an N vacancy near the interface of Si3N4 on Si(001), 2.3 Å into the amorphous Si3N4 from interface 2, at a site bonded to 3 Si
functional: HISS
remark: one site in one model; shallow levels aren't counted; includes a wider rearrangement of the stack; probably a metastable form
stable charge state q for E_F = E_V (Si): 1 e
equilibrium charge state at E_F = E_C in Si: -1 e

an N vacancy near the interface of Si4O5N2 on Si(001), 0.6 Å into the Si from interface 1, at a site bonded to 3 Si
functional: HSE
remark: one site in one model; shallow levels aren't counted; the carrier is trapped on other atoms nearby
stable charge state q for E_F = E_V (Si): 1 e
equilibrium charge state at E_F = E_C in Si: -1 e

a Si vacancy with added H near the interface of SiO2 on Si(001) (model 3), 3.4 Å into the Si from interface 1
functional: HISS
remark: one site in one model; shallow levels aren't counted; includes a wider rearrangement of the stack
stable charge state q for E_F = E_V (Si): 1 e
equilibrium charge state at E_F = E_C in Si: -1 e

H_i near the interfaces of the HfO₂/SiO₂/Si(110) stack, 5.2 Å into the amorphous HfO2 from interface 3, the second interface of SiO2 with HfO2, bonded to 1 O at charge +1, bonded to 2 Hf at charge -1
functional: TASK
remark: one site in one model; shallow levels aren't counted; its depth differs with its charge
stable charge state q for E_F = E_V (Si): 1 e
equilibrium charge state at E_F = E_C in Si: -1 e

H_i near the interfaces of the Hf₀.₅Zr₀.₅O₂/SiO₂/Si(001) stack, 0.3 Å into the amorphous SiO2 from interface 4, the lower (001) face of Si against SiO2, bonded to 1 O at charge +1, bonded to 1 Si at charge -1
functional: TASK
remark: one site in one model; shallow levels aren't counted; its depth differs with its charge
stable charge state q for E_F = E_V (Si): 1 e
equilibrium charge state at E_F = E_C in Si: -1 e

trivalent Si center back-bonded to two Si atoms and one O atom near the Si(001)/HfO₂ interface, 0.5 Å into the silicon from its upper (001) interface with HfO₂ (interface 1)
functional: TASK
remark: one site in one model; shallow levels aren't counted
stable charge state q for E_F = E_V (Si): 0.00 e
equilibrium charge state at E_F = E_C in Si: -1 e